DFT results

amorphous Ga<sub>2</sub>O<sub>3</sub>, O atom (bonded to 3 Ga; 3.29 Å from the defect) at an O vacancy (charge +2; the missing O was bonded to 2 Ga; nearest metals Ga at 2.4 Å, Ga at 2.7 Å, Ga at 3.0 Å, Ga at 3.3 Å and Ga at 3.5 Å) | HSE06 on r2SCAN geometries (remark: such values missed their lab check; a learned potential made the glass) | electric quadrupole coupling constant C_Q of the O-17 nucleus 5.99 MHz
low-density a-InGaZnO<sub>4</sub> model with ρ = 4.75 g·cm⁻³, O atom (bonded to 1 In, 1 Ga and 1 Zn; 3.02 Å from the defect) at interstitial H (charge -1; as H on metal; nearest metals Zn at 1.6 Å, In at 2.1 Å, Zn at 2.1 Å, Ga at 3.0 Å and In at 3.2 Å) | HSE06 on r2SCAN geometries (remark: such values missed their lab check; a learned potential made the glass; usually not the lowest form at this charge) | electric quadrupole coupling constant C_Q of the O-17 nucleus 4.13 MHz
amorphous indium gallium zinc oxide with an atomic ratio of In:Ga:Zn = 2:1:2, O atom (bonded to 2 In and 1 Ga; 3.22 Å from the defect) at an O vacancy (charge 0; the missing O was bonded to 1 In and 3 Zn; nearest metals Zn at 1.5 Å, Zn at 1.6 Å, In at 2.0 Å, Zn at 3.1 Å and Ga at 3.6 Å) | r2SCAN (remark: such values missed their lab check; a learned potential made the glass) | electric quadrupole coupling constant C_Q of the O-17 nucleus 4.17 MHz | EFG tensor asymmetry 0.26
amorphous indium gallium zinc oxide with an atomic ratio of In:Ga:Zn = 2:1:1, O atom (bonded to 3 In; 3.65 Å from the defect) at interstitial H (charge -1; as a hydroxyl; nearest metals Ga at 2.4 Å, Zn at 2.6 Å, Ga at 2.6 Å, Ga at 2.6 Å and In at 2.9 Å) | LAK on r2SCAN geometries (remark: such values missed their lab check; a learned potential made the glass; the structure isn't a minimum in HSE06; metals trap two of the electrons, and in HSE06 such forms are almost never as stable as charge +1; includes a lasting rearrangement of the glass) | electric quadrupole coupling constant C_Q of the O-17 nucleus 4.41 MHz
amorphous indium zinc oxide with an atomic In:Zn ratio of 1:5, O atom (bonded to 4 Zn; 3.00 Å from the defect) at an O vacancy (charge +2; the missing O was bonded to 4 Zn; nearest metals Zn at 2.0 Å, Zn at 2.4 Å, Zn at 2.4 Å, Zn at 2.5 Å and Zn at 3.2 Å) | HSE06 on r2SCAN geometries (remark: such values missed their lab check; a learned potential made the glass; includes a lasting rearrangement of the glass; the sign means little, as η is near 1) | electric quadrupole coupling constant C_Q of the O-17 nucleus 2.32 MHz
amorphous indium zinc oxide with an atomic In:Zn ratio of 5:1, O atom (bonded to 4 In; 2.91 Å from the defect) at an O vacancy holding one H (charge -1; as H on metal; the missing O was bonded to 3 In; nearest metals In at 1.9 Å, In at 2.0 Å, In at 2.4 Å, In at 2.7 Å and Zn at 4.0 Å) | LAK on r2SCAN geometries (remark: such values missed their lab check; a learned potential made the glass; the structure isn't a minimum in HSE06; it may ionize in a larger cell; metals trap two of the electrons, and in HSE06 such forms are almost never as stable as charge +1; the sign means little, as η is near 1) | electric quadrupole coupling constant C_Q of the O-17 nucleus 1.13 MHz
amorphous indium gallium zinc oxide with an atomic ratio of In:Ga:Zn = 5:1:3, O atom (bonded to 1 In, 1 Ga and 2 Zn; 3.94 Å from the defect) at interstitial H (charge +1; as a hydroxyl; nearest metals Zn at 2.3 Å, In at 2.6 Å, In at 2.7 Å, In at 2.8 Å and In at 2.9 Å) | r2SCAN (remark: such values missed their lab check; a learned potential made the glass; the sign means little, as η is near 1) | electric quadrupole coupling constant C_Q of the O-17 nucleus -2.11 MHz | EFG tensor asymmetry 0.96
amorphous indium gallium zinc oxide with an atomic ratio of In:Ga:Zn = 3:2:1, O atom (bonded to 2 In and 2 Ga; 3.33 Å from the defect) at interstitial H (charge -1; as a hydroxyl; nearest metals Ga at 2.3 Å, Zn at 2.5 Å, Ga at 2.6 Å, In at 2.8 Å and In at 2.8 Å) | LAK on r2SCAN geometries (remark: such values missed their lab check; a learned potential made the glass; metals trap two of the electrons, and in HSE06 such forms are almost never as stable as charge +1; includes a lasting rearrangement of the glass) | electric quadrupole coupling constant C_Q of the O-17 nucleus -2.38 MHz
amorphous indium gallium zinc oxide with an atomic ratio of In:Ga:Zn = 10:1:1, O atom (bonded to 3 In and 1 Zn; 3.54 Å from the defect) at interstitial H (charge +1; as a hydroxyl; nearest metals In at 2.6 Å, In at 2.6 Å, Ga at 2.7 Å, In at 3.1 Å and Zn at 3.2 Å) | r2SCAN (remark: such values missed their lab check; a learned potential made the glass) | electric quadrupole coupling constant C_Q of the O-17 nucleus -2.74 MHz | EFG tensor asymmetry 0.75
amorphous indium gallium zinc oxide with an atomic ratio of In:Ga:Zn = 1:2:1, O atom (bonded to 3 Ga; 3.98 Å from the defect) at an O vacancy holding two H (charge +2; as one H on metal and a hydroxyl; the missing O was bonded to 1 Ga and 3 Zn; nearest metals Zn at 1.8 Å, Zn at 1.9 Å, Zn at 2.1 Å, Ga at 2.4 Å and In at 3.4 Å) | r2SCAN (remark: such values missed their lab check; a learned potential made the glass) | electric quadrupole coupling constant C_Q of the O-17 nucleus 5.74 MHz | EFG tensor asymmetry 0.33
amorphous indium gallium zinc oxide with an atomic ratio of In:Ga:Zn = 3:1:2, O atom (bonded to 3 In and 1 Zn; 3.41 Å from the defect) at interstitial H (charge +1; as a hydroxyl; nearest metals In at 2.6 Å, In at 2.6 Å, In at 2.7 Å, In at 3.1 Å and In at 3.3 Å) | HSE06 on r2SCAN geometries (remark: such values missed their lab check; a learned potential made the glass) | electric quadrupole coupling constant C_Q of the O-17 nucleus 4.29 MHz
amorphous indium gallium zinc oxide with an atomic ratio of In:Ga:Zn = 2:2:1, O atom (bonded to 2 Ga and 1 Zn at 1.82 to 1.94 Å), quenched sample no. 7, free of defects | HSE06 on r2SCAN geometries (remark: such values missed their lab check; a learned potential made the glass; the sign means little, as η is near 1) | electric quadrupole coupling constant C_Q of the O-17 nucleus 4.00 MHz